Computed values

Crystal & System & Functional & Remark & Result \\
\hline
breakdown of CH$_3$OH already adsorbed on Al/Co-terminated CoAl(110) into CH$_3$* and OH* & - & harmonic transition-state theory on rev-vdW-DF2 & this method missed its lab check on barriers; the program warned about an electronic state & log₁₀ of the forward rate constant k$_f$ (s⁻¹) at 200 °C 1.4; log₁₀ of the forward rate constant k$_f$ (s⁻¹) at 300 °C 3.5; log₁₀ of the forward rate constant k$_f$ (s⁻¹) at 400 °C 4.9; 300 °C reverse rate constant per site at unit coverages, log10(k/s⁻¹) -7.3; log10 of the reactive sticking probability at 300 °C -7.3 \\
reaction Co(CO)3(NO)* → Co(CO)3* + NO* on Co/Si-terminated CoSi(100) precovered with 6.8 Cl per nm² & cell cross-section 1.17 nm^2 & harmonic transition-state theory on rev-vdW-DF2 & this method missed its lab check on clean surfaces' barriers; the surface itself rearranges; a bond is so stretched that an adsorbate may be little more than its pieces; the layer rearranges into a higher form than its reference, and a lower one may exist; may be too fast, as any rise to the separated fragments isn't counted & log₁₀ of the forward rate constant k$_f$ (s⁻¹) at 200 °C -0.9; log₁₀ of the forward rate constant k$_f$ (s⁻¹) at 300 °C 1.5; log₁₀ of the forward rate constant k$_f$ (s⁻¹) at 400 °C 3.2 \\
the reaction RhCl(PF3)2* + H* → Rh(PF3)2* + HCl* on Si-terminated MnP-type RhSi(011) (axes b < a < c) & - & harmonic transition-state theory on r²SCAN+rVV10//rev-vdW-DF2 & the same calculation in rev-vdW-DF2 missed its lab check on barriers & common logarithm of the rate constant of the forward reaction in s⁻¹ per site, at 200 °C and unit coverages -1.9; common logarithm of the rate constant of the forward reaction in s⁻¹ per site, at 300 °C and unit coverages 0.9; common logarithm of the rate constant of the forward reaction in s⁻¹ per site, at 400 °C and unit coverages 2.8; 300 °C reverse rate constant per site at unit coverages, log10(k/s⁻¹) 7.3 \\
CH$_2$CHCH$_2$* → CH$_2$CHCH* + H* on the Si-terminated NiSi$_2$(111) surface & - & harmonic transition-state theory on r²SCAN+rVV10//rev-vdW-DF2 & the same calculation in rev-vdW-DF2 missed its lab check on barriers & log₁₀ of the forward rate constant k$_f$ (s⁻¹) at 200 °C -0.9; log₁₀ of the forward rate constant k$_f$ (s⁻¹) at 300 °C 1.8; log₁₀ of the forward rate constant k$_f$ (s⁻¹) at 400 °C 3.6; 300 °C reverse rate constant per site at unit coverages, log10(k/s⁻¹) 0.7 \\
the reaction AlHI* → AlI* + H* on Cu(111) & - & harmonic transition-state theory on optB88-vdW//rev-vdW-DF2 & the same calculation in rev-vdW-DF2 missed its lab check on barriers; an adsorbate has partly split & log₁₀ of the forward rate constant k$_f$ (s⁻¹) at 200 °C 9.9; log₁₀ of the forward rate constant k$_f$ (s⁻¹) at 300 °C 10.4; log₁₀ of the forward rate constant k$_f$ (s⁻¹) at 400 °C 10.7 \\
BH$_3$* → BH$_2$* + H* on Mo(110) precovered with 7.1 F/nm² & cell cross-section 1.12 nm^2 & harmonic transition-state theory on optB88-vdW//rev-vdW-DF2 & the same calculation in rev-vdW-DF2 missed its lab check on clean surfaces' barriers; the layer rearranges into a higher form than its reference, and a lower one may exist & log₁₀ of the forward rate constant k$_f$ (s⁻¹) at 200 °C 10.5; log₁₀ of the forward rate constant k$_f$ (s⁻¹) at 300 °C 11.0; log₁₀ of the forward rate constant k$_f$ (s⁻¹) at 400 °C 11.4; 300 °C reverse rate constant per site at unit coverages, log10(k/s⁻¹) 9.8 \\
surface reaction SiH$_3$I(ads) → SiH$_3$(ads) + I(ads) on C49-TiSi$_2$(021) with Si termination (lattice parameters a < c < b) & - & harmonic transition-state theory on rev-vdW-DF2 & this method missed its lab check on barriers; it probably has a faster way to split; the saddle is mainly another motion than the bond's breaking; further bonds break past the saddle & log₁₀ of the forward rate constant k$_f$ (s⁻¹) at 200 °C 12.4; log₁₀ of the forward rate constant k$_f$ (s⁻¹) at 300 °C 12.3; log₁₀ of the forward rate constant k$_f$ (s⁻¹) at 400 °C 12.3; 300 °C reverse rate constant per site at unit coverages, log10(k/s⁻¹) -1.2; log10 of the reactive sticking probability at 300 °C -0.9 \\
reaction NbH3(Cp)* → NbH3* + (Cp)* on Si-terminated NbSi2(10-12) & - & harmonic transition-state theory on r²SCAN+rVV10//rev-vdW-DF2 & the same calculation in rev-vdW-DF2 missed its lab check on barriers; the surface itself rearranges; only an estimate, as no saddle converged & log₁₀ of the forward rate constant k$_f$ (s⁻¹) at 200 °C -20.1; log₁₀ of the forward rate constant k$_f$ (s⁻¹) at 300 °C -14.2; log₁₀ of the forward rate constant k$_f$ (s⁻¹) at 400 °C -10.1; 300 °C reverse rate constant per site at unit coverages, log10(k/s⁻¹) -0.2 \\
MoH* + H* → Mo* + H$_2$* step on the Si-terminated (110) facet of Mo$_5$Si$_3$ & - & harmonic transition-state theory on RPBE//rev-vdW-DF2 & only an estimate, as no saddle converged & common logarithm of the rate constant of the forward reaction in s⁻¹ per site, at 200 °C and unit coverages 3.2; common logarithm of the rate constant of the forward reaction in s⁻¹ per site, at 300 °C and unit coverages 5.0; common logarithm of the rate constant of the forward reaction in s⁻¹ per site, at 400 °C and unit coverages 6.2; 300 °C reverse rate constant per site at unit coverages, log10(k/s⁻¹) 9.4 \\
NiHCl* dissociation to NiCl* + H* at the (111) surface of nickel & - & harmonic transition-state theory on RPBE//rev-vdW-DF2 & - & log₁₀ of the forward rate constant k$_f$ (s⁻¹) at 200 °C 10.9; log₁₀ of the forward rate constant k$_f$ (s⁻¹) at 300 °C 11.3; log₁₀ of the forward rate constant k$_f$ (s⁻¹) at 400 °C 11.6; 300 °C reverse rate constant per site at unit coverages, log10(k/s⁻¹) 12.5 \\
the reaction SiH2F2* → SiHF2* + H* on Ir(211) & - & harmonic transition-state theory on rev-vdW-DF2 & this method missed its lab check on barriers; it probably has a faster way to split; the saddle is mainly another motion than the bond's breaking & log₁₀ of the forward rate constant k$_f$ (s⁻¹) at 200 °C 11.6; log₁₀ of the forward rate constant k$_f$ (s⁻¹) at 300 °C 11.7; log₁₀ of the forward rate constant k$_f$ (s⁻¹) at 400 °C 11.8; 300 °C reverse rate constant per site at unit coverages, log10(k/s⁻¹) -3.9; log10 of the reactive sticking probability at 300 °C -0.9 \\
CCHCHCHC* dissociation to CCHCHCC* + H* at the (211) surface of rhodium & - & harmonic transition-state theory on r²SCAN+rVV10//rev-vdW-DF2 & the same calculation in rev-vdW-DF2 missed its lab check on barriers; the slab's lower magnetic state isn't used & log₁₀ of the forward rate constant k$_f$ (s⁻¹) at 200 °C 4.3; log₁₀ of the forward rate constant k$_f$ (s⁻¹) at 300 °C 5.9; log₁₀ of the forward rate constant k$_f$ (s⁻¹) at 400 °C 7.0; 300 °C reverse rate constant per site at unit coverages, log10(k/s⁻¹) 6.9 \\